## Y₂Ni₂Te (yttrium nickel telluride) (P6̄m2, hexagonal), (112̄0) slab, 8.0 Å film
hybrid DFT (HSE06) results
work function: 3.5 eV

## Mg₄RhNi intermetallic (P4/mmm, tetragonal), (110) slab, 4.4 Å film
DFT (r2SCAN) results
work function: 3.8 eV

## RuB2 (Pmmn), (100) surface, 4.3 Å film
DFT-PBEsol results
work function: 5.0 eV

## Mg5Sc3 (I4/mmm), (100) surface, 12.6 Å film
DFT-PBEsol results
work function: 3.8 eV

## Y₃Sb₂Se(112̄0) slab (P3̄m1, trigonal), 4.2 Å film
HISS+SOC results
work function: 3.2 eV

## CsF₂ (cesium fluoride), (001)-oriented slab, about 11 Å thick
DFT (LDA) results
work function: 7.2 eV

## Y₂Sc₂Ge₂N(100) slab (I4/mmm, tetragonal), 10.6 Å film
DFT-PBEsol results
work function: 3.3 eV

## TiNiGeSi(100) slab (Pmn2₁, orthorhombic), 5.8 Å film
DFT (r2SCAN) results
work function: 4.5 eV

## Mn₂IrSi (manganese iridium silicide) (F4̄3m, cubic), (110) slab, 6.1 Å film
DFT-PBEsol results
remark: doubtful
work function: 4.7 eV

## La2NiGa6 (Fm-3m), (311) surface, 10.6 Å film
DFT (LDA) results
work function: 3.9 eV

## MgTiAuAg intermetallic (F4̄3m, cubic), (110) slab, 11.4 Å film
DFT-PBEsol results
work function: 4.1 eV

## Hf₄IrAu intermetallic (P4/mmm, tetragonal), (110) slab, 4.6 Å film
DFT (LDA) results
work function: 3.7 eV

## MgNb₂Rh₃ intermetallic (P4/mmm, tetragonal), (101) slab, 11.2 Å film
DFT-PBEsol results
work function: 4.2 eV

## Ti₂Co₂Cu intermetallic (P4/mbm, tetragonal), (100) slab, 10.0 Å film
vdW-DF-cx results
work function: 3.5 eV

## VO₂ (vanadium oxide) (I4/m, tetragonal), (100) slab, 5.0 Å film
DFT-PBEsol results
work function: 5.3 eV
expt.: VO2 (P21/c): work function 4.81 eV

## BaAuSn₃ intermetallic (I4mm, tetragonal), (100) slab, 10.0 Å film
optB86b-vdW results
work function: 3.8 eV